DFT results

Formula & Symmetry & Case & experiment & Method & Remark & Result \\
\hline
In2SeS & - & sheet & - & PBEsol & - & formation energy per atom -0.49 eV/atom \\
cubic K2ReBr6 & Fm-3m & +1% biaxial strain in the (111) plane & unstrained K2ReBr6 (J1_1 type, Fm-3m): density = 4.4 g/cm³ (X-ray density); unstrained K2ReBr6 (K2PtCl6 type, Fm-3m): a = 10.387 Å (X-ray powder diffraction) & PBE & not the ground state & unit-cell edge length a 10.69 Å; crystal density 4.040 g/cm^3; mean nearest-neighbour distance 2.801 Å; smallest first-neighbour distance of potassium 3.742 Å; maximum first-shell bond length around potassium 3.805 Å; lattice strain Δd/d0 of the (111) planes -0.694 % \\